Simulation summary

Calculations on GeMoSi [C2/m] with SevenNet-l3i5 (machine-learned potential) (remark: without LO-TO splitting) yield a highest phonon wavenumber at q = 0 (without LO–TO splitting) of 379 cm⁻¹.
With DFT (PBEsol), we obtain for CuNiRhZr [Pmmm] (ε_[001] = +1.5%, uniaxial) (remark: without LO-TO splitting) a highest phonon wavenumber at q = 0 (without LO–TO splitting) of 236 cm⁻¹.
Calculations on Ca6Mg2C [Fm-3m] with DFT (r2SCAN) (remark: without LO-TO splitting) yield a highest phonon wavenumber at q = 0 (without LO–TO splitting) of 393 cm⁻¹.
With MACE-MPA-0 (machine-learned potential), we obtain for Ta4Nb4MnFe [Cmmm] (+2.4% uniaxial strain along [010]) (remark: without LO-TO splitting) a highest phonon wavenumber at q = 0 (without LO–TO splitting) of 242 cm⁻¹.
Calculations on CuPS3 [P42/mnm] with DFT (PBEsol) (remark: without LO-TO splitting) yield a highest phonon wavenumber at q = 0 (without LO–TO splitting) of 563 cm⁻¹.
Calculations on ε-OTi ((10-10) in-plane biaxial strain of -2.4%, no out-of-plane cell relaxation) with PET-MAD-S 1.6 (machine-learned potential) (remark: without LO-TO splitting) yield a highest phonon wavenumber at q = 0 (without LO–TO splitting) of 632 cm⁻¹.
With DFT (r2SCAN), we obtain for ordered Ta<sub>0.25</sub>Nb<sub>0.75</sub>VAl [Pmm2] (biaxial ε<sub>∥</sub> = -0.5%, (001) plane) (remark: without LO-TO splitting) a highest phonon wavenumber at q = 0 (without LO–TO splitting) of 525 cm⁻¹.
Calculations on HfPtSi [P-62m] with PET-OMAD-S (machine-learned potential) (remark: without LO-TO splitting) yield a highest phonon wavenumber at q = 0 (without LO–TO splitting) of 367 cm⁻¹.
With hybrid DFT (HSE06), we obtain for CrNNb [P4/nmm] (remark: without LO-TO splitting) a highest phonon wavenumber at q = 0 (without LO–TO splitting) of 594 cm⁻¹.
With DFT (PBEsol), we obtain for Mg3Hg5S5Te3 [P3m1] (remark: without LO-TO splitting) a highest phonon wavenumber at q = 0 (without LO–TO splitting) of 353 cm⁻¹.
With hybrid DFT (HSE06), we obtain for BeCs<sub>4</sub>Sb<sub>2</sub> [R-3m] (remark: without LO-TO splitting) a highest phonon wavenumber at q = 0 (without LO–TO splitting) of 704 cm⁻¹.
With DFT (PBEsol), we obtain for cotunnite-type O<sub>2</sub>Zr (remark: without LO-TO splitting) a highest phonon wavenumber at q = 0 (without LO–TO splitting) of 679 cm⁻¹. As measured, O2Zr (monoclinic, P21/c) has a highest zone-centre phonon of 757 cm⁻¹ (highest Raman-active mode, Raman spectroscopy).
Calculations on Pt<sub>3</sub>Si [Pm-3m] with DFT (r2SCAN) (remark: without LO-TO splitting) yield a highest phonon wavenumber at q = 0 (without LO–TO splitting) of 196 cm⁻¹.
With DFT-LDA, we obtain for BrH<sub>2</sub>K<sub>3</sub> [P-3m1] (remark: without LO-TO splitting) a highest phonon wavenumber at q = 0 (without LO–TO splitting) of 730 cm⁻¹.
Calculations on ordered Ba<sub>0.5</sub>Sr<sub>0.5</sub>ZnIn [P-3m1] with hybrid DFT (HSE06) (remark: without LO-TO splitting) yield a highest phonon wavenumber at q = 0 (without LO–TO splitting) of 147 cm⁻¹.
Calculations on ordered Cs<sub>0.2</sub>Rb<sub>0.4</sub>K<sub>0.4</sub>H [C2/m] with SevenNet-l3i5 (machine-learned potential) (remark: without LO-TO splitting) yield a highest phonon wavenumber at q = 0 (without LO–TO splitting) of 685 cm⁻¹.
With DFT-LDA, we obtain for AgF<sub>6</sub>K [R-3m] (P = 1.5 GPa) (remark: without LO-TO splitting) a highest phonon wavenumber at q = 0 (without LO–TO splitting) of 646 cm⁻¹.
Calculations on MoO<sub>2</sub>Rb<sub>2</sub>S<sub>2</sub> [C2/c] with DFT (PBEsol) (remark: without LO-TO splitting) yield a highest phonon wavenumber at q = 0 (without LO–TO splitting) of 871 cm⁻¹.
Calculations on ordered In<sub>0.2</sub>Al<sub>0.8</sub>As<sub>0.2</sub>Sb<sub>0.8</sub> [R3m] with PET-OMat-S (machine-learned potential) (remark: without LO-TO splitting) yield a highest phonon wavenumber at q = 0 (without LO–TO splitting) of 340 cm⁻¹.
With PET-OMat-S (machine-learned potential), we obtain for stannite Cu<sub>2</sub>GeSe<sub>4</sub>Zn (remark: without LO-TO splitting) a highest phonon wavenumber at q = 0 (without LO–TO splitting) of 250 cm⁻¹.
Calculations on InV<sub>2</sub> [I4/mmm] (biaxial ε<sub>∥</sub> = -2%, (001) plane) with hybrid DFT (HSE06) (remark: without LO-TO splitting) yield a highest phonon wavenumber at q = 0 (without LO–TO splitting) of 335 cm⁻¹.
Calculations on AlFeLa<sub>2</sub>O<sub>6</sub> [I4/m] (biaxial ε<sub>∥</sub> = +3%, (001) plane) with DFT (r2SCAN) (remark: not the ground state; without LO-TO splitting) yield a highest phonon wavenumber at q = 0 (without LO–TO splitting) of 726 cm⁻¹.
Calculations on Mo<sub>6</sub>NiRu [Pm-3] with DFT (PBEsol) (remark: without LO-TO splitting) yield a highest phonon wavenumber at q = 0 (without LO–TO splitting) of 284 cm⁻¹.
With AM05, we obtain for PtW<sub>2</sub> [I4/mcm] (remark: without LO-TO splitting) a highest phonon wavenumber at q = 0 (without LO–TO splitting) of 283 cm⁻¹.
With MACE-MPA-0 (machine-learned potential), we obtain for AlLi<sub>3</sub> [Fm-3m] (remark: without LO-TO splitting) a highest phonon wavenumber at q = 0 (without LO–TO splitting) of 395 cm⁻¹.
Calculations on BeCd<sub>2</sub>Se<sub>3</sub> [P3m1] with DFT (r2SCAN) (remark: without LO-TO splitting) yield a highest phonon wavenumber at q = 0 (without LO–TO splitting) of 547 cm⁻¹.
With SevenNet-l3i5 (machine-learned potential), we obtain for BNi<sub>2</sub>Rh<sub>4</sub>Ti<sub>2</sub> [I4/mmm] (remark: without LO-TO splitting) a highest phonon wavenumber at q = 0 (without LO–TO splitting) of 559 cm⁻¹.
Calculations on N<sub>2</sub>TaTi [P321] with PET-OMAD-S (machine-learned potential) (remark: without LO-TO splitting) yield a highest phonon wavenumber at q = 0 (without LO–TO splitting) of 730 cm⁻¹.
Calculations on Cu<sub>2</sub>GeS<sub>2</sub>Se<sub>2</sub>Zn [Fmm2] with DFT (PBEsol) (remark: without LO-TO splitting) yield a highest phonon wavenumber at q = 0 (without LO–TO splitting) of 331 cm⁻¹.
Calculations on InPS3Se [P1] (-3% uniaxial strain along [001]) with DFT (r2SCAN) (remark: without LO-TO splitting) yield a highest phonon wavenumber at q = 0 (without LO–TO splitting) of 546 cm⁻¹.
With r²SCAN+D3(BJ)-ATM, we obtain for Mg2CdZnTe4 [P-42m] (remark: without LO-TO splitting) a highest phonon wavenumber at q = 0 (without LO–TO splitting) of 268 cm⁻¹.
Calculations on AlCdN<sub>3</sub>Si [P2<sub>1</sub>] with HSEsol (remark: without LO-TO splitting) yield a highest phonon wavenumber at q = 0 (without LO–TO splitting) of 929 cm⁻¹.